Formula	Method	Remark	Result
trigonal GeO2(10-10) on α-SeO2(100)	r2SCAN+rVV10	-	work of separation W_sep 0.959 J/m2; shortest film–substrate distance 1.77 Å; interfacial dipole shift -1.58 eV
fcc Au(100) on tetragonal Cu2ZnSiTe4(001)	r2SCAN+rVV10	this method failed a lab check: work of separation	work of separation W_sep 1.21 J/m2
trigonal MgCl2(0001) on orthorhombic CuSbS2(001), lattice match 2	r2SCAN+rVV10	-	work of separation W_sep 0.189 J/m2; shortest film–substrate distance 3.28 Å; interfacial dipole shift -0.0112 eV
cubic MgAl2O4(111) on orthorhombic Mg2SiO4(100)	r2SCAN+rVV10	-	work of separation W_sep 3.04 J/m2; shortest film–substrate distance 1.87 Å; interfacial dipole shift 0.305 eV
cubic SrS(100) on cubic SrTiO3(100)	r2SCAN+rVV10	-	work of separation W_sep 0.711 J/m2; shortest film–substrate distance 2.47 Å; interfacial dipole shift -0.432 eV
cubic SrF2(110) on post-perovskite CaPtO3(110)	r2SCAN+rVV10	-	work of separation W_sep 1.06 J/m2; shortest film–substrate distance 2.07 Å; interfacial dipole shift -1.64 eV
rock-salt MgO(100) on cubic Ca3BiN(100)	r2SCAN+rVV10	-	work of separation W_sep 0.754 J/m2; shortest film–substrate distance 2.10 Å; interfacial dipole shift -0.278 eV
Fm-3m NaCl(100) on Fd-3m MgAl2O4(110), fit 2	r2SCAN+rVV10	-	work of separation W_sep 0.671 J/m2; shortest film–substrate distance 2.19 Å; interfacial dipole shift -0.698 eV
cubic TiN(100) on hexagonal Dy(0001)	r2SCAN+rVV10	-	work of separation W_sep 2.57 J/m2; shortest film–substrate distance 2.35 Å; work function of the film minus that of the substrate -0.444 eV
fcc Pt(100) on B2 TiRe(100)	r2SCAN+rVV10	-	work of separation W_sep 5.92 J/m2; shortest film–substrate distance 2.50 Å; work function of the film minus that of the substrate 2.36 eV
tetragonal FeGa3(111) on antifluorite K2S(111)	r2SCAN+rVV10	-	work of separation W_sep 0.664 J/m2; shortest film–substrate distance 2.27 Å; interfacial dipole shift 2.31 eV
Fm-3m Na2Se(111) on P-3m1 BaMg2Bi2(0001), fit 2	r2SCAN+rVV10	-	work of separation W_sep 0.554 J/m2; shortest film–substrate distance 2.59 Å; interfacial dipole shift -1.39 eV
fcc Pt(110) on tetragonal SnF4(001), lattice match 2	r2SCAN+rVV10	this method failed a lab check: work of separation	work of separation W_sep 0.436 J/m2
fcc Pd(111) on hexagonal Pt2B(0001)	r2SCAN+rVV10	-	work of separation W_sep 3.83 J/m2; shortest film–substrate distance 2.56 Å; work function of the film minus that of the substrate -0.154 eV
cubic NaCl(100) on monoclinic AlNbO4(001)	r2SCAN+rVV10	-	work of separation W_sep 0.314 J/m2; shortest film–substrate distance 2.81 Å; interfacial dipole shift -0.177 eV
cubic NaBr(110) on antifluorite K2Te(110), lattice match 2	r2SCAN+rVV10	-	work of separation W_sep 0.511 J/m2; shortest film–substrate distance 2.99 Å; interfacial dipole shift -0.218 eV
Fm-3m NaBr(100) on Pnma Sb2Se3(100)	r2SCAN+rVV10	-	work of separation W_sep 0.171 J/m2; shortest film–substrate distance 3.26 Å; interfacial dipole shift 0.00199 eV
hexagonal TiB2(0001) on 413 MAX phase AlTi4N3(0001)	r2SCAN+rVV10	-	work of separation W_sep 8.69 J/m2; shortest film–substrate distance 2.37 Å; work function of the film minus that of the substrate 1.41 eV
antifluorite Li2O(111) on rhombohedral MnTiO3(0001)	r2SCAN+rVV10	-	work of separation W_sep 1.20 J/m2; shortest film–substrate distance 1.87 Å; interfacial dipole shift -1.23 eV
cubic NaF(100) on tetragonal RbAlF4(001)	r2SCAN+rVV10	-	work of separation W_sep 0.146 J/m2; shortest film–substrate distance 3.10 Å; interfacial dipole shift 0.368 eV
tetragonal SnF4(001) on hexagonal WSe2(0001), lattice match 2	r2SCAN+rVV10	-	work of separation W_sep 0.240 J/m2; shortest film–substrate distance 3.01 Å; interfacial dipole shift 1.98 eV
cubic SrF2(110) on cubic SiGe(110)	r2SCAN+rVV10	-	work of separation W_sep 0.800 J/m2; shortest film–substrate distance 1.79 Å; interfacial dipole shift -3.87 eV
orthorhombic RuB2(001) on tetragonal SnO2(101)	r2SCAN+rVV10	this method failed a lab check: work of separation	work of separation W_sep 2.20 J/m2
fcc Cu(111) on α-W(111)	r2SCAN+rVV10	-	work of separation W_sep 3.67 J/m2; shortest film–substrate distance 2.39 Å; work function of the film minus that of the substrate 0.585 eV